Compound; Symmetry; Case; Functional; Result
Ba24RuMo7O48; P-1; -; DFT-r2SCAN; formation energy -2.8 eV/atom
YMgGa; P-62m; -; r²SCAN+rVV10; "volumetric mass density 4.54 g/cc; E_hull (compound itself excluded from the hull) -50 meV/atom; cohesive energy 3.65 eV/atom; electronic DOS g(EF) 0.11 per eV per atom"
La4ZrN4; R-3m; (10-17) surface; DFT-r2SCAN; E_surf 0.8 J/m2
Pt5SnSi; P4/mmm, No. 123; -; the RPA on formation and cohesion (on r²SCAN's orbitals); RPA cohesive energy 5.67 eV/atom
ThPdGa5; P4/mmm, No. 123; -; DFT-r2SCAN; net magnetic moment μ 0.0 μB/atom
Mg3Si4O10(O2); Cc, No. 9; -; DFT-HSE06; theoretical lowest direct bandgap 5.52 eV
pyrochlore lanthanum stannate; -; -; HSE06 with spin-orbit coupling where it matters, over all directions; electron effective mass 0.36 mₑ
Hg3SeS2; Cc; (021) surface; r²SCAN+rVV10; E_surf 0.5 J/m2
cadmoindite (cadmium indium sulfide); -; -; r²SCAN+rVV10; minimum site-exchange energy of two unlike atoms 0.49 eV
Ti3GaO; Cmcm, No. 63; -; DFT (LDA); "Wulff-shape surface energy Σγ_hkl A_hkl/ΣA_hkl 2.201 J/m2; proportion of the equilibrium particle surface occupied by the dominant facet type 37 %; degree of flatness of the equilibrium particle shape 1; elongation of the equilibrium crystal habit 1.1; equilibrium morphology sphericity 0.94; energy of formation for a particle 5 nanometres in size -1.334 eV/atom"
Ag2MoBr6; R-3, No. 148; -; r²SCAN+rVV10; formation energy -0.6 eV/atom
MgHg2Cd2Te5; I-4m2, No. 119; oxygen in an interstitial position (O_{i}); r²SCAN+rVV10, against HSE06's band edges; "acceptor level above the VBM 0.81 eV; deepest defect level measured from the nearest band edge 0.24 eV"
Ca5Sb2Te2; Cmce, No. 64; -; DFT-r2SCAN; formation energy -1.5 eV/atom
Cu3Nb2O8; P-1, No. 2; compare: mixture; BEEF-vdW; "energy of formation ΔEf at the BEEF-vdW level -1.638 eV/atom; Bayesian error estimate for the energy of formation (BEEF-vdW) 0.227 eV/atom; ensemble uncertainty of the reaction energy for formation from the competing phases 28 meV/atom; share of ensemble functionals that energetically favor it over the mixture of competing phases 3 %"
MoRe2Se4; P1, No. 1; -; DFT-HSE06; theoretical energy gap 1.6 eV
AlC4N2H4Br3; C2/c, No. 15; (201) surface; r²SCAN+D4; E_surf 0.2 J/m2